First-principles data

Calculations on a neutral La antisite on the In site (site 1 of 2) in CaLaNi4In2 in #25 (supercell size: 32 atoms, reference: pure elements) with BLYP (remark: doubtful: it includes the strain energy of another functional's geometry) yield a defect formation energy of 1.24 eV.
Calculations on a neutral vacancy on the Ti sublattice in TiV4Cr in #12 (supercell size: 24 atoms, reference: pure elements) with PBEsol yield a defect formation energy of 2.85 eV.
Calculations on a neutral Ba antisite on the La site in BaLa2Mn2O7 in #139 (supercell size: 24 atoms, reference: pure elements) with r2SCAN yield a defect formation energy of 2.25 eV.
Calculations on a neutral V vacancy in ScV2B6 in P6/mmm (27-atom cell, from the pure elements) with LDA (remark: doubtful: it includes the strain energy of another functional's geometry) yield a defect formation energy of 4.19 eV.
With LDA, we obtain for a neutral Ge antisite on the Ga site in ZnGa2GeO6 in #164 (supercell size: 40 atoms, reference: pure elements) (remark: doubtful: it includes the strain energy of another functional's geometry) a defect formation energy of 1.64 eV.
With MACE-MPA-0 (machine-learned potential), we obtain for a neutral vacancy on the Pt sublattice (site 2 of 2) in Ti2Pt2S3Se5 in #6 (supercell size: 24 atoms, reference: pure elements) (remark: doubtful: it includes the strain energy of another functional's geometry) a defect formation energy of 3.25 eV.
With PBEsol, we obtain for neutral interstitial N in LaY3Te4 in #65 (supercell size: 48 atoms, reference: pure elements) a defect formation energy of -2.10 eV.
Calculations on a neutral Be antisite on the Zn site (site 3 of 6) in BePbZn6S8 in #8 (supercell size: 32 atoms, reference: pure elements) with HSE06 yield a defect formation energy of -0.13 eV.
With r2SCAN, we obtain for a neutral vacancy on the Ag sublattice in AgSn2InTe4 in #10 (supercell size: 32 atoms, reference: pure elements) a defect formation energy of 0.16 eV.
Calculations on a neutral Mo antisite on the La site in La2MoO6 in #14 (supercell size: 36 atoms, reference: pure elements) with PBEsol yield a defect formation energy of 6.76 eV.
Calculations on a neutral native Ga interstitial in GaAl3As2Sb2 in #115 (supercell size: 32 atoms, reference: pure elements) with r2SCAN yield a defect formation energy of 2.52 eV.
Calculations on a neutral In antisite on the Ga site (site 1 of 3) in In3Ga3Se5Te in #156 (supercell size: 48 atoms, reference: pure elements) with LDA (remark: doubtful: it includes the strain energy of another functional's geometry) yield a defect formation energy of 0.16 eV.